First-principles data

La$_{2}$CdAl$_{3}$ intermetallic [Pmma, No. 51] by DFT (r2SCAN) => E$_{f}$ -0.49 eV atom⁻¹
LiV$_{4}$O$_{8}$ (lithium vanadium oxide) [Cc, No. 9] by r2SCAN+U => E$_{f}$ -2.43 eV atom⁻¹